Computed values

An O atom (neighbours Ga at 1.93 Å (which has 4 O), In at 2.10 Å (4 O), In at 2.26 Å (5 O), In at 2.29 Å (4 O); 5.27 Å from the defect) at an O vacancy holding one H (charge 0; as H on metal; the missing O was bonded to 2 In and 1 Ga; nearest metals Ga at 2.1 Å, In at 2.4 Å, In at 2.8 Å, In at 3.2 Å and In at 3.5 Å) in amorphous phase of In-Ga-Zn-O with 10:1:1 cation stoichiometry was studied in r2SCAN meta-GGA (remark: a learned potential made the glass; it may ionize in a larger cell; this form is never the stable one in HSE06), where its Ns↑ − Ns↓ in the atom's PAW sphere equals 0.010 electrons and its on-site p spin magnetisation within the PAW radius equals 0.049 electrons. Within r2SCAN meta-GGA, a Zn atom (neighbours O at 1.92, 1.96 and 2.02 Å; nearest metal Zn at 2.76 Å; 4.76 Å from the defect) with the most spin in its sphere at an O vacancy holding one H (charge 0; as H on metal; the missing O was bonded to 4 Zn; nearest metals Zn at 1.8 Å, Zn at 1.9 Å, Zn at 2.1 Å, Zn at 2.4 Å and Zn at 3.6 Å) in amorphous Ga-Zn-O with Ga:Zn = 1:5 (remark: a learned potential made the glass; this form is never the stable one in HSE06) is found to have a Ns↑ − Ns↓ in the atom's PAW sphere of 0.089 electrons, an on-site p spin magnetisation within the PAW radius of 0.068 electrons and a d component of the site-projected spin magnetisation (PAW sphere) of -0.003 electrons. Within HSE06 on r2SCAN geometries, an In atom (neighbours O at 2.10, 2.13, 2.18, 2.23 and 2.39 Å; nearest metal In at 3.17 Å; 2.09 Å from the defect) at an O vacancy holding one H (charge 0; as H on metal; the missing O was bonded to 2 In and 1 Zn; nearest metals In at 1.9 Å, In at 2.1 Å, Zn at 2.1 Å, Ga at 3.3 Å and Zn at 3.4 Å) in amorphous InGaZnO4 (cooled at 3 K/ps) (remark: a learned potential made the glass; it may ionize in a larger cell; this form is never the stable one in HSE06) is found to have a Ns↑ − Ns↓ in the atom's PAW sphere of 0.058 electrons, an on-site p spin magnetisation within the PAW radius of 0.025 electrons and a d component of the site-projected spin magnetisation (PAW sphere) of 0.005 electrons. A Ga atom (neighbours O at 1.86, 1.88, 1.88 and 1.94 Å; nearest metal Ga at 3.04 Å; 3.99 Å from the defect) at an O vacancy with one H 3.6 Å away (charge 0; as H on metal; the missing O was bonded to 1 Ga and 3 Zn; the metals nearest to the vacant site are Zn at 1.4 Å, Ga at 1.8 Å, Ga at 3.2 Å, Zn at 3.4 Å and Ga at 3.6 Å) in amorphous In-Ga-Zn oxide (In:Ga:Zn = 1:3:2) was studied in r2SCAN meta-GGA (remark: a learned potential made the glass; this form is never the stable one in HSE06), where its Ns↑ − Ns↓ in the atom's PAW sphere equals 0.003 electrons, its on-site p spin magnetisation within the PAW radius equals 0.002 electrons and its d component of the site-projected spin magnetisation (PAW sphere) equals 0.000 electrons.